DFT results

Task: estimate the OFR2 result for MgLaPdAg [R3m] (remark: doubtful: it includes the strain energy of another functional's geometry).
Answer: enthalpy of formation -0.49 eV atom⁻¹

Q: What does r2SCAN meta-GGA give for Nb₃W₃Al₂ [R32]?
A: The enthalpy of formation is -0.15 eV atom⁻¹.

Task: estimate the PBEsol+D3(BJ) result for BaAg2Sb2 [P4/nmm] (remark: doubtful: it includes the strain energy of another functional's geometry).
Answer: enthalpy of formation -0.50 eV atom⁻¹

Task: estimate the vdW-DF2 result for AuAg₃In [R3m] (remark: doubtful: it includes the strain energy of another functional's geometry).
Answer: enthalpy of formation 0.16 eV atom⁻¹

Task: estimate the r2SCAN+SOC result for Sc₆As₄TeS [C2/m].
Answer: enthalpy of formation -1.68 eV atom⁻¹

Q: What does vdW-DF3-opt2 give for Ba2Au2Sn [Immm] (remark: doubtful: it includes the strain energy of another functional's geometry)?
A: The enthalpy of formation is -0.76 eV atom⁻¹.

Q: What does DFT (PBEsol) give for HfTiZr2Co2Si4 [C222] (remark: doubtful: it relaxed to a cell whose proportions differ from the given one's by over 8%)?
A: The enthalpy of formation is -0.59 eV atom⁻¹.

Q: What does PET-MAD-S 1.6 (machine-learned potential) give for SrGe2IBr5 [Cm] (remark: doubtful: it includes the strain energy of another functional's geometry)?
A: The enthalpy of formation is -1.23 eV atom⁻¹.